Simulation summary

Calculations on a surface O atom (bonded to Si, and to Si of the adsorbate; 0.3 Å below the adsorbate-free surface's top heavy atom) beside the adsorbed product of the step O-SiH3* + N2H4 → O-SiH2(NHNH2)* + H2 (earlier: SiH3(NiPr2) binds at O-H and loses NiPr2 as HNiPr2) on (101) surface of α-cristobalite SiO2 with a single-silanol density of 4.9 nm⁻² (adsorbed at a surface density of 0.61 × 10¹⁴ per cm²) with r2SCAN+rVV10 (remark: the product may have lower forms) yield a d(O–Si) of 1.60 angstrom and a substrate–adsorbate bond distance d(O–Si) of 1.63 angstrom.